DFT results

HSE run on ordered Cd₀.₈Hg₀.₂Se₀.₄Te₀.₆ (R3m, no. 160), P = 2 GPa finished: average volume per atom = 31.4 A^3/atom
optPBE-vdW run on Ti₂InN (R3m, no. 160) finished: average volume per atom = 14.7 A^3/atom
GGA-PBEsol run on Sr₃Zn₃SeTeS₄ (C2, no. 5) finished: average volume per atom = 23.8 A^3/atom
SevenNet-l3i5 (machine-learned potential) run on BaSi4O9 (P-6c2) finished: single-crystal elastic constant C44 = 67.27 GPa, isotropic Poisson ratio (VRH) = 0.272, longitudinal acoustic velocity (polycrystalline average) = 7.981 km/s, transverse sound velocity v_t of the polycrystalline aggregate = 4.464 km/s, θ_D from elastic constants = 634.4 K